Formula, Theory, Remark, Transition-state electronic energy relative to the separated reactants (triplet path) [kJ/mol]
oxidative addition reaction Ni(CO)3 + N2H4 → Ni(NH2)2(CO)3 in the gas phase, PBE0-D3(BJ) on a saddle from the learned potential OrbMol-v2, not checked against measurements; DFT didn't confirm this saddle, 246.3